[rev-vdW-DF2] reaction Si2Cl6* → SiCl2SiCl3* + Cl* on Si-terminated CoSi2(111) precovered with 2.7 Me-amd per nm², 1.49 nm² cell, Me-amd: N,N'-dimethylacetamidinate (remark: the layer has a lower arrangement that the search missed; the barrier may be too low, as DFT didn't follow the whole path): stretched Cl-Si bond length in the TS geometry (bond breaking) = 2.37 Å, ν‡ (magnitude of the imaginary frequency, fixed slab) = 116 1/cm, q_Bader(ads) at the TS = -0.83 e, zero-point energy correction to the forward activation energy = -0.05 eV